DFT results

crystal  case  functional  remark  local s spin magnetization inside the PAW sphere [electrons]  p component of the local spin magnetization in the PAW sphere [electrons]  local d spin magnetization in the PAW sphere [electrons]
a-InGaZnO4 (low density, 4.75 g/cc)  In atom (neighbours O at 2.05, 2.08, 2.09 and 2.13 Å; H at 2.33 Å; nearest metal Ga at 3.08 Å; 2.27 Å from the defect) at an O vacancy holding one H (charge 0; as H on metal; the missing O was bonded to 2 In and 1 Ga; nearest metals Ga at 1.8 Å, In at 2.3 Å, Zn at 2.9 Å, In at 3.0 Å and Ga at 3.1 Å)  DFT-r2SCAN  a learned potential made the glass; this form is never the stable one in HSE06  0.003  0.000  0.000